Mn₂TaO₅ [Cmcm] | r²SCAN+U | Mn 3d partial density of states at the Fermi level per eV per Mn atom 0.62 | Ta 5d partial density of states at the Fermi level per eV per Ta atom 0.096 | O 2p partial density of states at the Fermi level per eV per O atom 0.21